Crystal, Symmetry, System, expt., Theory, Remark, Formation energy from the elements [eV/atom]
GeSc2Te4, R3m, -, -, r2SCAN+rVV10, -, -0.99
Si4 Ti3 V1, "Pmmm, no. 47", -, -, PW91, doubtful: it includes the strain energy of another functional's geometry, -0.43
RuNiCuAl3, Cmcm, -, -, SevenNet-0 (machine-learned potential), doubtful: it relaxed to a cell whose proportions differ from the given one's by over 8%, -0.46
MnCoB2, I-4m2, -, -, DFT (LDA), doubtful: it includes the strain energy of another functional's geometry, -0.52
Ag2 Li1 Pb1, "Fm-3m, no. 225", -, -, PET-MAD-S 1.6 (machine-learned potential), -, -0.09
Pt1 W3, "Pm-3m, no. 221", -, -, SevenNet-l3i5 (machine-learned potential), -, -0.03
LaAlO3 (lanthanum aluminate), "P3m1, no. 156", -, "LaAlO3 (perovskite, R-3c): formation enthalpy = -1801.6 kJ/mol (298 K)", DFT-PBEsol, -, -2.82
C1 Ge3 O8, "C2, no. 5", -, -, MACE-MPA-0 (machine-learned potential), -, -1.56
Ge1 Nb1 Si1 Ti1, "Pmmm, no. 47", -, -, DFT-PBE, doubtful: it includes the strain energy of another functional's geometry, -0.36
Co1 Cu1, "R-3m, no. 166", -, -, DFT-PBEsol, -, 0.14
Hf1 N3 Ti1 Zr1, "Imm2, no. 44", -, -, DFT-PBE, doubtful: it includes the strain energy of another functional's geometry, -1.82
Er2V4Al3C3, Cmcm, -, -, DFT-PBE, -, -0.54
BiScO3 (bismuth scandate), "Pm-3m, no. 221", -, -, revPBE, doubtful: it includes the strain energy of another functional's geometry, -1.85
ordered InSb0.5P0.5, "P-4m2, no. 115", -, -, SevenNet-l3i5 (machine-learned potential), -, -0.16
Ba2BiTaO6, Amm2, started as Cm, -, MACE-MPA-0+D3(BJ) (machine-learned potential), -, -2.68
MnCoP, P-62m, -, -, rev-vdW-DF2, doubtful: it includes the strain energy of another functional's geometry, -0.61
MoTiS4, Cmmm, -, -, DFT-PBE, -, -0.89
KScZr2O6, Amm2, -, -, DFT-PBE, -, -3.06
SnMoCl4, P2/m, -, -, MACE-MPA-0 (machine-learned potential), doubtful: it includes the strain energy of another functional's geometry, -0.75
Li2 O1 Se1, "P63mc, no. 186", -, -, DFT (LDA), -, -1.17
Bi1 Sb1 Se2 Te1, "R3m, no. 160", -, -, PBE+D3(BJ), -, -0.28
Al2 Ru1, "Fm-3m, no. 225", -, -, DFT-PBE, -, -0.32
Cd3 Ga2 O6, "R3m, no. 160", -, -, DFT-PBE, doubtful: it includes the strain energy of another functional's geometry, -1.26
F3 Li1 Zn1, "Cmcm, no. 63", -, -, DFT-PBEsol, doubtful: it includes the strain energy of another functional's geometry, -2.48
Al3 B1 N4, "P-43m, no. 215", -, -, LAK, -, -1.28
CsCl-type LaAg, -, -, -, DFT-r2SCAN, -, -0.27
cubic titanium disulfide, "Fd-3m, no. 227", -, "TiS2 (hexagonal, P-3m1): formation enthalpy = -407.1 kJ/mol (298 K)", DFT-PBEsol, -, -1.34
BiPd, R-3m, -, -, DFT-PBE, -, -0.14
Ag3In3BiSb, Pm, -, -, LAK, doubtful: it includes the strain energy of another functional's geometry, 0.13
MoSe2 (molybdenum diselenide), -, two-dimensional crystal, -, DFT (LDA), -, -0.69
cubic perovskite CsHgF3, "Pm-3m, no. 221", -, -, DFT-r2SCAN, -, -2.23
Cr3 Si4 V1, "R3, no. 146", -, -, DFT-PBEsol, -, -0.40